DFT results

Q: What does DFT (r2SCAN) give for orthorhombic Cs2CaSe2 [No. 72]?
A: The calculated band gap is 2.76 eV.

Q: What does DFT-PBEsol give for trigonal YbCd2Sb2 [No. 164]?
A: The calculated band gap is 0.00 eV.

Task: estimate the hybrid DFT (HSE06) result for orthorhombic TiIr [No. 65] (biaxially strained by -1.5% in the (001) plane).
Answer: calculated band gap 0.00 eV
In the lab, unstrained TiIr (phase not stated) shows a band gap of 0 eV (a metal, no gap).

Q: What does hybrid DFT (HSE06) give for monoclinic K2AcLuSe4 [No. 10]?
A: The calculated band gap is 2.99 eV.

Q: What does PBEsol0 give for trigonal SnC [No. 156]?
A: The calculated band gap is 2.29 eV.

Task: estimate the DFT (r2SCAN) result for MoCu [P21/m] (on the lattice of MoAg).
Answer: calculated band gap 0.00 eV

Q: What does DD-r²SCANH give for β-Bi2Ti4O11 (biaxially strained by +2% in the (001) plane)?
A: The calculated band gap is 3.89 eV.
In the lab, unstrained Bi2Ti4O11 (monoclinic, C2/c) shows an optical gap of 3.24 eV (powder, UV-Vis diffuse reflectance).

Q: What does optB88-vdW give for WMoSn [I4/mmm] (+1% biaxial strain in the (001) plane)?
A: The calculated band gap is 0.00 eV.

Q: What does DFT (LDA) give for rhombohedral Ga7P3As3Sb [No. 160] ([0001] axis strained uniaxially by -1.2%)?
A: The calculated band gap is 0.00 eV.

Task: estimate the hybrid DFT (HSE06) result for orthorhombic Cd4ZnS2Se3 [No. 44].
Answer: calculated band gap 1.78 eV

Task: estimate the DFT-PBEsol result for rhombohedral SnSi4 [No. 166].
Answer: calculated band gap 0.00 eV

Task: estimate the evGW0@PBEsol result for tetragonal RbLiWO4 [No. 82] (same cell size and shape as CsLiWO4).
Answer: calculated band gap 6.95 eV